CaCu5-type SrCu5 (0001) / DFT-r2SCAN (remark: on the SrCu2 side of (0001), N next to Cu and Sr, H to Cu) / r2SCAN final-state (FS) energy of NH3 split into neighbouring adsorbates -1.01 eV
tetragonal TiFeNi4Al2 (112) in P4/mmm, No. 123 / DFT-r2SCAN (remark: on (112), next to Ni and Ti) / r2SCAN final-state (FS) energy of NH3 split into neighbouring adsorbates -1.79 eV
orthorhombic Mg3Mn2Te5 (100) in Imm2, No. 44 / DFT-r2SCAN (remark: on (100), next to Mn) / r2SCAN final-state (FS) energy of NH3 split into neighbouring adsorbates 1.51 eV
orthorhombic CaMgGe (101) in Pnma, No. 62 / DFT-r2SCAN (remark: on (101), N next to Ca and Mg, H to Ca and Ge) / r2SCAN final-state (FS) energy of NH3 split into neighbouring adsorbates -1.62 eV
monoclinic CaYHf8C3N7 (113) in P2/m, No. 10 / DFT-r2SCAN (remark: on (113), N next to Ca and Y, H to N) / r2SCAN final-state (FS) energy of NH3 split into neighbouring adsorbates -1.00 eV
Sc2CSe in Fd-3m, (100) surface / DFT-r2SCAN (remark: on (100), N next to Sc, H to C) / r2SCAN final-state (FS) energy of NH3 split into neighbouring adsorbates -2.01 eV
orthorhombic W2Mn4Si5 (011) in Ibam, No. 72 / DFT-r2SCAN (remark: on (011), N next to W, H to Mn) / r2SCAN final-state (FS) energy of NH3 split into neighbouring adsorbates -1.06 eV
rhombohedral SrZr4CN4 (10-110) in R-3m, No. 166 / DFT-r2SCAN (remark: on (1 0 −1 10), N next to Sr, H to N) / r2SCAN final-state (FS) energy of NH3 split into neighbouring adsorbates -1.35 eV
CaCoSi2 in Cmcm, (010) surface / DFT-r2SCAN (remark: on the first side of (010), N next to Ca, H to Si) / r2SCAN final-state (FS) energy of NH3 split into neighbouring adsorbates -1.69 eV
tetragonal Ba3ZnO (100) in I4/mcm, No. 140 / DFT-r2SCAN (remark: on (100), N next to Ba, H to O) / r2SCAN final-state (FS) energy of NH3 split into neighbouring adsorbates -0.62 eV
Ca6PbSiO2 in Fm-3m, (110) surface / DFT-r2SCAN (remark: on (110), N next to Ca, H to O) / r2SCAN final-state (FS) energy of NH3 split into neighbouring adsorbates -0.76 eV
tetragonal La4BiAs3 (100) in I4/mmm, No. 139 / DFT-r2SCAN (remark: on (100), N next to La, H to As) / r2SCAN final-state (FS) energy of NH3 split into neighbouring adsorbates 0.44 eV
rhombohedral LiSn3 (0001) in R-3m, No. 166 / DFT-r2SCAN (remark: on (0001), N next to Li, H to Sn) / r2SCAN final-state (FS) energy of NH3 split into neighbouring adsorbates -0.95 eV
hexagonal lutetium bismuthide (10-10) in P6_3/mmc, No. 194 / DFT-r2SCAN (remark: on (10−10), N next to Lu, H to Bi) / r2SCAN final-state (FS) energy of NH3 split into neighbouring adsorbates -1.40 eV
monoclinic TaWB2 (210) in P2_1/m, No. 11 / DFT-r2SCAN (remark: on (210), N next to Ta, H to B, Ta and W) / r2SCAN final-state (FS) energy of NH3 split into neighbouring adsorbates -1.43 eV
rhombohedral HfTi3C3N (01-18) in R3m, No. 160 / DFT-r2SCAN (remark: on the second side of (01−18), N next to Hf, H to C) / r2SCAN final-state (FS) energy of NH3 split into neighbouring adsorbates -1.01 eV
cubic Zr2CO (100) in Fd-3m, No. 227 / DFT-r2SCAN (remark: on (100), N next to Zr, H to C) / r2SCAN final-state (FS) energy of NH3 split into neighbouring adsorbates -0.92 eV
hexagonal YNi4In (10-10) in P6_3mc, No. 186 / DFT-r2SCAN (remark: on (10−10), next to Ni and Y) / r2SCAN final-state (FS) energy of NH3 split into neighbouring adsorbates -1.96 eV
hexagonal YNi4Ge (11-21) in P-6m2, No. 187 / DFT-r2SCAN (remark: on (11−21), next to Ni and Y) / r2SCAN final-state (FS) energy of NH3 split into neighbouring adsorbates -1.77 eV
orthorhombic UZr2C3 (103) in Immm, No. 71 / DFT-r2SCAN (remark: on (103), N next to U, H to C) / r2SCAN final-state (FS) energy of NH3 split into neighbouring adsorbates -0.79 eV
CaSn in Cmcm, (010) surface / DFT-r2SCAN (remark: on (010), nearest to Ca) / r2SCAN final-state (FS) energy of NH3 split into neighbouring adsorbates -0.67 eV
Ba4Zn2O in P4/nmm, (001) surface / DFT-r2SCAN (remark: on the BaO side of (001), N next to Ba, H to O) / r2SCAN final-state (FS) energy of NH3 split into neighbouring adsorbates -0.54 eV
TiNi14Al in P4/mmm, (101) surface / DFT-r2SCAN (remark: on the TiNi7 side of (101), N next to Ni and Ti, H to Ni) / r2SCAN final-state (FS) energy of NH3 split into neighbouring adsorbates -1.69 eV
tetragonal Y2CO (100) in I4_1/amd, No. 141 / DFT-r2SCAN (remark: on (100), N next to Y, H to C) / r2SCAN final-state (FS) energy of NH3 split into neighbouring adsorbates -1.72 eV
orthorhombic BaMg2AsN (112) in Cmcm, No. 63 / DFT-r2SCAN (remark: on (112), N next to Mg, H to N) / r2SCAN final-state (FS) energy of NH3 split into neighbouring adsorbates -3.14 eV
tetragonal VNi14Si (101) in P4/mmm, No. 123 / DFT-r2SCAN (remark: on the VNi7 side of (101), N next to V, H to Ni) / r2SCAN final-state (FS) energy of NH3 split into neighbouring adsorbates -1.33 eV
orthorhombic Na2Ba9Sn3O4 (021) in Cmmm, No. 65 / DFT-r2SCAN (remark: on (021), N next to Ba, H to O) / r2SCAN final-state (FS) energy of NH3 split into neighbouring adsorbates -0.72 eV
Ba3PbO in Imma, (121) surface / DFT-r2SCAN (remark: on (121), N next to Ba, H to O) / r2SCAN final-state (FS) energy of NH3 split into neighbouring adsorbates -0.80 eV
trigonal CaYGa2As3 (11-20) in P3m1, No. 156 / DFT-r2SCAN (remark: on (11−20), N next to Ca and Y, H to As) / r2SCAN final-state (FS) energy of NH3 split into neighbouring adsorbates -1.26 eV
Ba5Ge3O in P4/ncc, (100) surface / DFT-r2SCAN (remark: on (100), N next to Ba, H to Ge) / r2SCAN final-state (FS) energy of NH3 split into neighbouring adsorbates -1.27 eV
monoclinic Nd2YTaN4 (20-1) in C2/c, No. 15 / DFT-r2SCAN (remark: on (20−1), N next to Nd, H to N) / r2SCAN final-state (FS) energy of NH3 split into neighbouring adsorbates -1.11 eV
Zr5C3N2 in R-3m, (10-110) surface / DFT-r2SCAN (remark: on (1 0 −1 10), N next to Zr, H to C) / r2SCAN final-state (FS) energy of NH3 split into neighbouring adsorbates -0.69 eV